Simulation summary

| compound | system | functional | remark | initial-state O 1s binding-energy shift (relative to its element's mean in the defect-free film) [eV] | initial-state O 1s binding-energy shift (relative to the same atom without the defect) [eV] |
|---|---|---|---|---|---|
| non-crystalline InGaZnO<sub>4</sub> | O atom (bonded to 2 In, 1 Ga and 1 Zn; 2.75 Å from the defect) at an O vacancy holding two H (charge 0; as one H on metal and a hydroxyl; the missing O was bonded to 3 In; nearest metals In at 2.0 Å, In at 2.1 Å, In at 2.3 Å, Zn at 3.0 Å and Zn at 3.2 Å) | r²SCAN | not checked against measurements; a learned potential made the glass; it may ionize in a larger cell; includes a lasting rearrangement of the glass; with the core hole its sign may differ | 0.30 | -0.05 |